Calculated properties

We ran rev-vdW-DF2 on r2SCAN+rVV10 geometries on one Cl2 molecule in a-SiO2 (1 OH per 6 Si, Si36O75H6 supercell) (at one cell's bottleneck, in a ring of 8 Si and 8 O atoms, centred 0.69 Å from the nearest atom of the undisturbed glass, closest contact Cl to H 2.17 Å) (remark: not checked against measurements; the glass is a bond-switching model; a lower path may be missing) and found that its permeation energy barrier ΔE_perm (top of the easiest pathway through the glass, with the free gas as zero) is 2.21 eV and its diffusion activation energy ED (maximum along the most favourable pathway through the glass, measured from the most stable site) is 2.70 eV.
When one N2 molecule in vitreous Na2Si2O5 (at one cell's bottleneck, in a ring of 2 Na, 4 Si and 6 O atoms, centred 2.23 Å from the nearest atom of the undisturbed glass, closest contact N to Na 2.44 Å) is calculated with r2SCAN on r2SCAN+rVV10 geometries (remark: not checked against measurements; a learned potential made the glass), the permeation energy barrier ΔE_perm (top of the easiest pathway through the glass, with the free gas as zero) is 1.50 eV and the diffusion activation energy ED (maximum along the most favourable pathway through the glass, measured from the most stable site) is 1.60 eV.